DFT results

With DD-r²SCAN + one-dimensional multiphonon theory with HSE06 coupling, we obtain for Mn on Ga's site in wurtzite GaN (space group P63mc) (net spin 4 μB at charge 0 and 5 μB at charge -1) (remark: such values missed their lab check badly, and real capture can be far faster) a direct multiphonon-emission cross section for conduction-band electron capture at 300 K, q = 0 of 2.8e-21 cm².